Computed values

| Formula | Space group | Method | Magnetic moment per atom [μ_B/atom] |
|---|---|---|---|
| orthorhombic Co1 Ge4 Mn1 | Aea2 | r2SCAN meta-GGA | 0.46 |